Calculations on a single Mg adatom on Ta(100) with transition-state theory on PBEsol with r2SCAN+rVV10's prefactor (remark: the same calculation in r2SCAN+rVV10 missed its lab check on barriers) yield a single-path hopping rate in the most favourable direction at 25 °C of 65000 s⁻¹, a single-path hopping rate in the most favourable direction at 100 °C of 2.6e+06 s⁻¹, a single-path hopping rate in the most favourable direction at 250 °C of 1.8e+08 s⁻¹ and a single-path hopping rate in the most favourable direction at 400 °C of 1.9e+09 s⁻¹.

With transition-state theory on r2SCAN+rVV10, we obtain for a single Si adatom on uncoated NiAl(110) (remark: this method missed its lab check on barriers) a single-path hopping rate in the most favourable direction at 25 °C of 4000 s⁻¹, a single-path hopping rate in the most favourable direction at 100 °C of 290000 s⁻¹, a single-path hopping rate in the most favourable direction at 250 °C of 3.8e+07 s⁻¹ and a single-path hopping rate in the most favourable direction at 400 °C of 5.8e+08 s⁻¹.